Compound & Space group & Theory & Result \\
\hline
MgZr₄Pt₄Au₂Pb₄Sn & I4̄, No. 82 & r²SCAN+rVV10 & K0 123 GPa \\
Bi₃Cu(PO₄)₃Cl & P2₁/m, No. 11 & HSE06 & theoretical Eg^dir 4.66 eV; theoretical fundamental gap including spin–orbit effects 4.42 eV; ρ_calc 4.88 g/cm^3; energy relative to competing phases 36 meV atom⁻¹ \\